First-principles data

CaYTiPt₂ (I4̄m2, no. 119)
functional: PET-OMAD-S (machine-learned potential)
mean atomic volume: 22 Å3/atom

SnPbGe₃Si₃ (Pm, no. 6), (001) in-plane biaxial strain of +2%
functional: PET-OMAD-S (machine-learned potential)
mean atomic volume: 25 Å3/atom